According to DFT (r2SCAN), a molybdenum interstitial in ZB GaAs (charge 0, atom: Ga with 4 As at 2.41 to 2.50 Å and 1 Mo at 2.56 Å, 2.6 Å from the defect) has a net Bader charge on Ga in the ground state of 0.60 e and a change in Ga Bader charge relative to the perfect crystal of -0.07 e.
At the DFT (r2SCAN) level, a substitutional scandium impurity at the gallium site in monoclinic Ga2O3 (charge 0, on the Ga site with 6 O at 1.94 to 2.07 Å, atom: Ga with 6 O at 1.95 to 2.07 Å, 4.6 Å from the defect) shows a net Bader charge on Ga in the ground state of 2.00 e and a change in Ga Bader charge relative to the perfect crystal of 0.00 e.
At the DFT (r2SCAN) level, the vacancy–arsenic complex (V_N–As_N) in wurtzite GaN (No. 186) (in the q = -1 charge state) shows a q_Bader(Ga) for one atom 1.4 Å from the defect center of 0.88 e, a 2-atom average of the Ga net atomic charge (Bader) at 2.3 Å from the defect center of 1.08 e, a q_Bader(Ga) for one atom 2.5 Å from the defect center of 1.40 e, a 4-atom average of the N net atomic charge (Bader) at 2.9 Å from the defect center of -1.61 e, a q_Bader(Ga) for one atom 3.2 Å from the defect center of 1.11 e and a 2-atom average of the N net atomic charge (Bader) at 3.4 Å from the defect center of -1.59 e.
At the r2SCAN on r2SCAN+rVV10 geometries level, a Ga atom (bonded to 3 C, and to O of the surface) of intact adsorbed GaMe3 on bare amorphous InGaZnO4 substrate (surface concentration Γ = 0.86 nm⁻²) (remark: one small patch, and a learned potential made the glass; at best metastable, as a reacted form is lower) shows a net Bader charge of the gallium atom in the ground state of 1.39 e, a QTAIM charge of Ga in the presence of the core hole, including the hole's charge of 1.67 e and a Bader electron gain ΔN of the adsorbate in response to core ionization (overestimates the transferred charge) of 0.24.